{"compound": "gaseous MoClBr", "system": "name: bromochloromolybdenum", "method": "ωB97X-D3(BJ)", "harmonic wavenumber (mode 1 of 3 in ascending order) [cm-1]": 63, "harmonic wavenumber (mode 2 of 3 in ascending order) [cm-1]": 287, "harmonic wavenumber (mode 3 of 3 in ascending order) [cm-1]": 412}
{"compound": "gaseous GeH2F", "system": "name: fluorogermyl radical", "method": "ωB97X-D3(BJ)", "harmonic wavenumber (mode 1 of 6 in ascending order) [cm-1]": 634, "harmonic wavenumber (mode 2 of 6 in ascending order) [cm-1]": 690, "harmonic wavenumber (mode 3 of 6 in ascending order) [cm-1]": 724, "harmonic wavenumber (mode 4 of 6 in ascending order) [cm-1]": 844, "harmonic wavenumber (mode 5 of 6 in ascending order) [cm-1]": 2092, "harmonic wavenumber (mode 6 of 6 in ascending order) [cm-1]": 2137}
{"compound": "hydroxylated (101) face of α-cristobalite SiO2 with 4.9 OH nm⁻² present as single silanols", "system": "band of the Si-O stretch of O bonded to Hf and Si (mixed with the Hf-O stretch of O bonded to Hf and Si; one mode per cell) at the reacting site before the step Hf-O-H* + SiCl4 → Hf-O-SiCl3* + HCl (earlier: HfCl4 binds at O-H and loses Cl as HCl, then H2O replaces the grafted group's Cl with OH, releasing HCl (three times)), A_cell = 1.6 nm²", "method": "r²SCAN+rVV10", "remark": "such values missed their lab check in r2SCAN+rVV10", "harmonic wavenumber [cm-1]": 1051, "harmonic wavenumber with D in place of H [cm-1]": 1046}
{"compound": "hydroxyl-covered (0001) face of alpha-Al2O3 with 15.3 bridged OH groups/nm²", "system": "band of the bend of OH bonded to two Al (mixed with the bend of OH bonded to two Al and Hf; the 3rd highest in wavenumber of 4 such; 5 modes per cell) at the reacting site after the step O-H* + O-HfCl3* → (O)2HfCl2* + HCl (earlier: HfCl4 binds at O-H and loses Cl as HCl), A_cell = 1.4 nm²", "method": "PBEsol", "remark": "such values missed their lab check in r2SCAN+rVV10; the product may have lower forms; less sure, as it couples to atoms that were held", "harmonic wavenumber (intensity-weighted mean) [cm-1]": 805}
{"compound": "Si(100)-(2×1), with one H on each dimer atom", "system": "band of the Si-B stretch of B bonded to two Cl and Si (mixed with the symmetric B-Cl stretch of Cl bonded to B; one mode per cell) at the reacting site after the step Si-H* + BCl3 → Si-BCl2* + HCl, 1.2 nm² cell", "method": "r²SCAN+rVV10", "remark": "the product may have lower forms", "harmonic wavenumber [cm-1]": 863}
{"compound": "clean Si0.5Ge0.5(001)-2×1", "system": "band of the rock of SiH3 bonded to Si (mixed with the motion of the slab's own bonds; 2 modes per cell) at the reacting site after the step SiH4(g) → SiH3* + H* (at the two atoms of one dimer (bare Si and bare Si)), A_cell = 2.5 nm²", "method": "r²SCAN+rVV10", "remark": "the product may have lower forms", "harmonic wavenumber (intensity-weighted mean) [cm-1]": 517, "harmonic wavenumber with D in place of H [cm-1]": 409}
{"compound": "4H-CSi", "space_group": "#186", "system": "nitrogen substituting for carbon adjacent to phosphorus substituting for carbon, 4H polytype, charge 0, Cs symmetry, local vibrational mode: the only one, in a phonon gap", "method": "HSE06 at r²SCAN's lattice", "remark": "its lab check passed, but had no case like this", "harmonic wavenumber (96-site cell, one k-point) [cm-1]": 702}
{"compound": "2H-WSe2", "space_group": "P63/mmc", "system": "P on Se's site next to interstitial H, 2H polytype, at the measured lattice, charge 0, C3v symmetry, local vibrational mode: the 3rd highest of 4", "method": "RPBE", "harmonic wavenumber [cm-1]": 402}
{"compound": "monoclinic O2Zr", "system": "magnesium substituting for zirconium adjacent to the hydrogen interstitial, charge -1, C1 symmetry, local vibrational mode: the highest of 2, mainly a stretch of O-H", "method": "PBEsol at r²SCAN's lattice", "remark": "rough, as the stretch pulls hard on its neighbours", "harmonic wavenumber [cm-1]": 2921}
{"compound": "(0001) surface of GaN with three quarters of the outermost gallium atoms bonded to OH and the remainder to H2O", "system": "band of the wag of OH2 bonded to Ga (mixed with the bend of OH bonded to Ga; the higher in wavenumber of 2 such; 2 modes per cell), A_cell = 1.0 nm²", "method": "rev-vdW-DF2", "remark": "the slab has an unscreened polarization field", "harmonic wavenumber (intensity-weighted mean) [cm-1]": 1082}
{"compound": "clean Si0.25Ge0.75(001)-2×1", "system": "gain peak (mostly the Si-H stretch of SiH3 bonded to Si) in the infrared difference spectrum (after less before, reacting groups only, field normal to the surface, 20 cm-1 line width) of the step Si2H6(g) → Si2H5* + H* (at the two atoms of one dimer (bare Si and bare Si)), 2.5 nm² cell", "method": "r²SCAN+rVV10", "remark": "the product may have lower forms", "harmonic wavenumber [cm-1]": 1981}
{"compound": "adsorbate-free Ge(001)-(2x1)", "system": "band of the antisymmetric deformation of SiH3 bonded to Si (2 modes per cell) at the reacting site after the step Si2H6(g) → Si2H5* + H* (at neighbouring atoms of two dimers in one row (bare Ge and bare Ge)), A_cell = 2.6 nm²", "method": "PBEsol", "remark": "the product may have lower forms", "harmonic wavenumber (intensity-weighted mean) [cm-1]": 874}